The reaction HfCp(NMe2)3 → C11H22HfN3* + H* (by C-H scission; HfCp(NMe2)3 = (cyclopentadienyl)tris(dimethylamido)hafnium) at a full inhibitor layer of acetylacetone (enol) (bound by Hacac → C5H7O2* + ½ H2; 2.7 per nm²), less one molecule per cell, on bare tungsten(110) (1.48 nm² surface unit cell) was studied in r²SCAN+rVV10, where its net Bader charge of the reacting W atom at the TS equals 0.48 e, its net Bader charge of the reacting C atom at the TS equals -0.53 e and its net Bader charge of the reacting H atom at the TS equals -0.07 e.